massicot (lead monoxide), Pb vacancy (VPb); HSE06; transition level above valence band (0/-2) 0.87 eV; transition level below conduction band (0/-2) 2.08 eV
Ag2Ga2Te3Se (C2), Ga vacancy (VGa); HSE06 (remark: further charges may be stable); transition level above valence band (-1/-2) 0.46 eV; transition level below conduction band (-1/-2) 0.80 eV; transition level above valence band (-2/-3) 0.93 eV; transition level below conduction band (-2/-3) 0.33 eV
Cd2BeO3 (Cmc21), interstitial H (H_i); HSE06; transition level above valence band (+1/0) 2.12 eV; transition level below conduction band (+1/0) 0.03 eV
h-boron nitride, interstitial H neighboring antisite N on the B sublattice (H_i–N_B); HSE06; transition level above valence band (+1/0) 2.49 eV; transition level below conduction band (+1/0) 3.06 eV
Mg2Si2As3P (C2), P vacancy; r2SCAN with HSE06 band edges (remark: further charges may be stable); transition level above valence band (+3/+1) 0.10 eV; transition level below conduction band (+3/+1) 1.74 eV; transition level above valence band (+1/0) 0.86 eV; transition level below conduction band (+1/0) 0.98 eV; transition level above valence band (0/-1) 1.14 eV; transition level below conduction band (0/-1) 0.69 eV
X2-Lu2SiO5 (C2/c), As on Si's site; r2SCAN with HSE06 band edges; transition level above valence band (+1/-1) 4.00 eV; transition level below conduction band (+1/-1) 2.26 eV; transition level above valence band (-1/-3) 5.34 eV; transition level below conduction band (-1/-3) 0.91 eV
RbOH·H2O (Cmc21), O vacancy (VO), at (0, 0.47, 0.1), Wyckoff 4a; HSE06 (remark: further charges may be stable); transition level above valence band (+2/0) 3.18 eV; transition level below conduction band (+2/0) 2.96 eV
orthorhombic barium disilicide, Si vacancy (VSi), multiplicity 4, Wyckoff letter c, fractional position 0.41, 0.25, 0.59; r2SCAN with HSE06 band edges; transition level above valence band (+2/+1) 0.26 eV; transition level below conduction band (+2/+1) 1.02 eV; transition level above valence band (+1/0) 0.56 eV; transition level below conduction band (+1/0) 0.72 eV
α-tin(II) selenide (Pnma), In replacing Sn (InSn); HSE06; transition level above valence band (+1/0) 0.34 eV; transition level below conduction band (+1/0) 0.70 eV; transition level above valence band (0/-1) 0.35 eV; transition level below conduction band (0/-1) 0.69 eV
CuGaSeS (I212121), F replacing S (FS); r2SCAN with HSE06 band edges; transition level above valence band (+1/-1) 1.21 eV; transition level below conduction band (+1/-1) 0.53 eV
P4ON6 (Pnnm), interstitial Cu; DD-RSH-CAM (remark: further charges may be stable); transition level above valence band (+2/+1) 2.13 eV; transition level below conduction band (+2/+1) 5.60 eV; transition level above valence band (+1/-1) 4.82 eV; transition level below conduction band (+1/-1) 2.91 eV
AlN (aluminum nitride), N vacancy neighboring Ga replacing Al (VN–GaAl); r2SCAN; transition level above valence band (+3/+2) 0.18 eV; transition level above valence band (+2/+1) 0.30 eV; transition level above valence band (+1/0) 3.41 eV; transition level above valence band (0/-1) 3.96 eV; transition level above valence band (-1/-2) 4.52 eV
ScAl3C3 (P63/mmc), Mg on Sc's site; DD-RSH-CAM; transition level above valence band (0/-1) 0.00 eV; transition level below conduction band (0/-1) 0.77 eV
C12H16CaK2N12O16 (C2/m), Ba on K's site; r2SCAN+rVV10 with HSE06 band edges (remark: further charges may be stable); transition level above valence band (+1/0) 4.73 eV; transition level below conduction band (+1/0) 1.47 eV
HfSiO4 (I41/amd), P on Si's site next to Si on Hf's site; HSE06; transition level above valence band (+1/0) 5.02 eV; transition level below conduction band (+1/0) 2.22 eV; transition level above valence band (0/-1) 5.13 eV; transition level below conduction band (0/-1) 2.11 eV
Si (silicon), S on a lattice site neighboring As on a lattice site (SSi–AsSi); r2SCAN; transition level above valence band (+1/0) 0.71 eV
karrooite (magnesium dititanate), Ti vacancy (VTi); r2SCAN with HSE06 band edges (remark: further charges may be stable); transition level above valence band (+2/+1) 0.58 eV; transition level below conduction band (+2/+1) 3.90 eV; transition level above valence band (+1/0) 1.21 eV; transition level below conduction band (+1/0) 3.27 eV; transition level above valence band (0/-1) 1.59 eV; transition level below conduction band (0/-1) 2.89 eV
InSbSe (Pm), P replacing Se (PSe), at (0.6, 0, 0.86), Wyckoff 1a; r2SCAN+rVV10 with HSE06 band edges; transition level above valence band (0/-1) 0.12 eV; transition level below conduction band (0/-1) 1.24 eV
Na5Hf2F13 (C2/m), Pr replacing Na (PrNa), at (0, 0, 0), Wyckoff 2a; HSE06 (remark: 4f levels left out); transition level above valence band (+2/+1) 7.24 eV; transition level below conduction band (+2/+1) 1.78 eV; transition level above valence band (+1/0) 7.75 eV; transition level below conduction band (+1/0) 1.27 eV; transition level above valence band (0/-1) 8.57 eV; transition level below conduction band (0/-1) 0.45 eV
Na4HgP2 (R-3m), Hg vacancy (VHg); r2SCAN+rVV10 with HSE06 band edges; transition level above valence band (+1/0) 0.72 eV; transition level below conduction band (+1/0) 0.87 eV; transition level above valence band (-1/-2) 1.55 eV; transition level below conduction band (-1/-2) 0.03 eV
Rb2K2OI2 (I4/mmm), O vacancy (VO); DD-RSH-CAM (remark: further charges may be stable); transition level above valence band (+2/+1) 1.84 eV; transition level below conduction band (+2/+1) 2.58 eV; transition level above valence band (+1/0) 3.52 eV; transition level below conduction band (+1/0) 0.91 eV
4H-silicon carbide, native C interstitial neighboring Ti replacing Si (C_i–Ti_Si); HSE06; transition level above valence band (+2/0) 1.01 eV; transition level below conduction band (+2/0) 2.13 eV; transition level above valence band (0/-1) 2.26 eV; transition level below conduction band (0/-1) 0.88 eV; transition level above valence band (-1/-2) 2.65 eV; transition level below conduction band (-1/-2) 0.49 eV
ilmenite-type LN, native O interstitial (O_i); HSE06; transition level above valence band (+1/0) 1.51 eV; transition level below conduction band (+1/0) 3.98 eV; transition level above valence band (0/-2) 3.55 eV; transition level below conduction band (0/-2) 1.95 eV
Ra2SrSe3 (P-3m1), Se vacancy (VSe), Wyckoff 2d, x = 1/3, y = 2/3, z = 0.85; DD-RSH-CAM (remark: further charges may be stable); transition level above valence band (+2/+1) 2.13 eV; transition level below conduction band (+2/+1) 1.48 eV; transition level above valence band (+1/0) 3.14 eV; transition level below conduction band (+1/0) 0.46 eV
antiferroelectric lead zirconium oxide, native Pb interstitial (Pb_i); r2SCAN with HSE06 band edges; transition level above valence band (+4/+2) 1.49 eV; transition level below conduction band (+4/+2) 2.37 eV; transition level above valence band (-1/-2) 3.03 eV; transition level below conduction band (-1/-2) 0.83 eV; transition level above valence band (-2/-4) 3.48 eV; transition level below conduction band (-2/-4) 0.38 eV
K2TeO3 (potassium tellurite) (P-3), native O interstitial (O_i); r2SCAN with HSE06 band edges (remark: further charges may be stable); transition level above valence band (-1/-2) 3.67 eV; transition level below conduction band (-1/-2) 1.09 eV
γ-BWO, O vacancy (VO), at (0.24, 0.5, 0.78), Wyckoff 4a; HSE06 (remark: further charges may be stable); transition level above valence band (+2/0) 2.77 eV; transition level below conduction band (+2/0) 0.58 eV
CsMgH3 (R-3m), Sc replacing Mg (ScMg), multiplicity 6, Wyckoff letter c, fractional position 0, 0, 0.38; HSE06; transition level above valence band (+1/0) 2.79 eV; transition level below conduction band (+1/0) 0.89 eV
defect chalcopyrite ZnGa2Se4 (I-4), interstitial H; r2SCAN with HSE06 band edges; transition level above valence band (+1/-1) 1.86 eV; transition level below conduction band (+1/-1) 0.66 eV
In7GaO12 (C2/c), Mg replacing In (MgIn), at (0, 0, 0), Wyckoff 4a; r2SCAN with HSE06 band edges (remark: further charges may be stable); transition level above valence band (0/-1) 0.82 eV; transition level below conduction band (0/-1) 1.84 eV
Ga5P3Se3 (Pmm2), C replacing P (CP), multiplicity 1, Wyckoff letter c, fractional position 0.5, 0, 0.75; HSE06; transition level above valence band (0/-1) 0.08 eV; transition level below conduction band (0/-1) 1.51 eV
monazite-type BiPO4 (P21/c), interstitial H; r2SCAN with HSE06 band edges; transition level above valence band (+1/-1) 4.31 eV; transition level below conduction band (+1/-1) 1.02 eV